Computed values

compound, system, theory, Pd-O distance [Å], shortest Pd-N distance (center to ligand) [Å], longest Pd-N distance (center to ligand) [Å], N-Pd-N angle [degrees], smallest N-Pd-O angle [degrees], largest N-Pd-O angle [degrees]
gaseous Pd(OH)(Me-amd)⁺, "doublet, cation of: (N,N'-dimethylacetamidinato)(hydroxo)palladium", ωB97X-D3(BJ), 1.867, 1.970, 2.064, 64, 109, 172